At the DFT (r2SCAN) level, the magnesium lanthanum nickel silicide MgLaNiSi2 in I-4m2 (cell parameters taken from MgLaPdSi2) shows a mean distance to the nearest neighbour of 2.664 Å and a mean distance from the Ni site to its 4 nearest neighbours of 2.576 Å.

At the WC level, Ti2Ge3C5 in P3m1 shows a calculated band gap of 0.97 eV.

According to DFT-PBEsol, ZrPtCoZn intermetallic in I-4m2 has an elastic Debye temperature of 268.8 K.

At the DFT (r2SCAN) level, Bi2In2S3O3 in P1 shows a hole mass (harmonic mean over directions) of 1.187 m_e, a highest zone-centre vibration of the computed cell of 543.5 cm⁻¹ and an energy of mixing from BiInO3 and BiInS3 in the R-3 structure of 90.80 meV/atom.

According to r²SCAN+rVV10, Al3AsSb2 in I-4m2 (+3% uniaxial strain along [001]) has an energy relative to the unstrained cell of 4.984 meV/atom and a uniaxial stress, positive in tension of 2.034 GPa.

At the DFT-PBEsol level, zinc-blende GaSb in F-43m (at 2 GPa) shows a Poisson's ratio (Hill average) of 0.274, a longitudinal speed of sound in a polycrystal of 4.263 km/s, a transverse speed of sound in a polycrystal of 2.380 km/s and an elastic Debye temperature of 261.2 K. As measured, GaSb (F-43m) at ambient pressure has a longitudinal speed of sound of 4.3 km/s, a transverse speed of sound of 2.52 km/s and a Debye temperature of 266 K (referred to 0 K). As measured, GaSb (sphalerite, F-43m) at ambient pressure has a Poisson's ratio of 0.3.

According to DFT-PBEsol, zinc-blende BeSe in F-43m (+1% biaxial strain in the (001) plane) has an energy relative to the unstrained cell of 1.379 meV/atom and a mean in-plane stress, positive in tension of 1.353 GPa.

According to DFT-PBEsol, the gallium aluminum arsenide GaAl2As3 in Imm2 (P = 4 GPa) has a volume of 21.9 Å³/atom.

According to DFT (r2SCAN), HfV3C2N2 in P3m1 has an energy of formation of -0.75 eV/atom.

According to r²SCAN+rVV10, the tin indium telluride SnIn4Te7 in P-3m1 has a volume of 31.3 Å³/atom.

According to hybrid DFT (HSE06), WGa2 intermetallic in R-3m (remark: without LO-TO splitting) has a top optical phonon of 335 cm-1.

According to DFT (r2SCAN), Sn3PbSSe2Te in Pmm2 has an energy of formation of -0.42 eV/atom.

At the r²SCAN+D3(BJ) level, MgAl2O4 spinel in Fd-3m shows a calculated band gap of 6.29 eV.

At the HISS level, Ga2NSb in Pmc21 (-1.2% [100] uniaxial strain) shows a volume of 18.2 Å³/atom.

At the DFT (r2SCAN) level, the zirconium platinum palladium silicide Zr2PtPdSi2 in Pmn21 shows a shear modulus (Hill average) of 103.9 GPa, a Young's modulus (Hill average) of 262.3 GPa, a Poisson's ratio (Hill average) of 0.263, a longitudinal speed of sound in a polycrystal of 5.946 km/s, a transverse speed of sound in a polycrystal of 3.374 km/s and an elastic Debye temperature of 439.8 K.

According to hybrid DFT (HSE06), the potassium hafnium oxide KHfO3 in C2/m (remark: without LO-TO splitting) has a top optical phonon of 1021 cm-1.